Computed values

CmB4O8 in #15 by r²SCAN => enthalpy of formation -2.7 eV per atom
Fr2KDyCl6 in #225 by r2SCAN+rVV10 => enthalpy of formation -2.5 eV per atom
CuGa2SeS3 in #1 by r²SCAN => enthalpy of formation -0.6 eV per atom
SrCu2In in #166 by r²SCAN => enthalpy of formation -0.2 eV per atom
Nb3AlB8 in #191 by r²SCAN => enthalpy of formation -0.6 eV per atom
Cs2Cu2ThTe4 in #12 by r2SCAN+rVV10 => enthalpy of formation -1.0 eV per atom
BaCu5Si2 in #71 by r²SCAN => enthalpy of formation -0.1 eV per atom
C16H12Br2N2 in #9 by r2SCAN+rVV10 => enthalpy of formation 0.0 eV per atom
NaTl2NpBr6 in #14 by r2SCAN+U => enthalpy of formation -1.6 eV per atom
Ti4Mn3Ga in P4/mmm by r²SCAN => enthalpy of formation -0.2 eV per atom
P2Cl13 in P-1 by r2SCAN+rVV10 => enthalpy of formation -0.6 eV per atom
C10H16Li4N2O10 in #2 by r2SCAN+rVV10 => enthalpy of formation -0.9 eV per atom
Cs2TaI4Br2 in C2/m by r2SCAN+rVV10 => enthalpy of formation -1.3 eV per atom
La11Pt4Ga9 in Cmmm by r²SCAN => enthalpy of formation -0.9 eV per atom
Au2BiP2 in #12 by r²SCAN => enthalpy of formation -0.1 eV per atom
Sc6Fe2Bi in #71 by r²SCAN => enthalpy of formation -0.2 eV per atom
Ba5Pd2Zn5 in #12 by r²SCAN => enthalpy of formation -0.3 eV per atom
CaLa2Te2 in P4/mbm by r2SCAN+rVV10 => enthalpy of formation -1.4 eV per atom
Co3Ni12Ga in #123 by r²SCAN => enthalpy of formation -0.1 eV per atom
RaPb2Se3 in #71 by r2SCAN+rVV10 => enthalpy of formation -1.2 eV per atom
Rb2BaOsO4 in #82 by r²SCAN => enthalpy of formation -1.8 eV per atom
Li3NpO4 in #139 by r²SCAN => enthalpy of formation -2.7 eV per atom
Li2CeMoF8 in P-1 by r2SCAN+U => enthalpy of formation -3.4 eV per atom
OF2 in Pnma by r2SCAN+rVV10 => enthalpy of formation 0.0 eV per atom